DFT-r2SCAN gives Sc11Rh4Al9 (Cmmm) a ρ of 4.26 g/cm3, a formation energy with respect to competing phases of 25 meV per atom, an E_coh per atom of 4.80 eV per atom and a total density of states (TDOS) at EF of 0.48 per eV per atom. DFT-PBEsol predicts that TiIr2Be (Fm-3m) has an atomic volume of 12.8 Å³ per atom. Ziman's formula (on r²SCAN's electron-phonon coupling, with PBEsol's spin-orbit correction) predicts that YThSbAs (R3m) (spin-orbit: if heavy) has a temperature coefficient of the phonon-limited resistivity at 300 K (r2SCAN, with any spin-orbit correction) of 0.352 % per K. r²SCAN, from the optical spectrum predicts that Li4Au2InSn (I-42d) has a free-carrier plasma energy of 6.02 eV. DFT-HSE06 predicts that V2MoO8 (Cmm2) has a calculated Eg (direct) of 2.61 eV. r²SCAN+rVV10 with independent particles and HSE06's gap, at long wavelengths predicts that KPrS2 (R-3m) has a static birefringence Δn (IPA) of 0.118 and a zero-frequency IPA refractive index n(0) of 2.17. DFT-r2SCAN gives Sr2PbTi4SnO12 (Imm2) a B0 of 75 GPa. DFT-r2SCAN gives a (10-12)-oriented surface of BaSrV2O6 (P6_3/mmc) a specific surface energy of 0.93 J/m^2.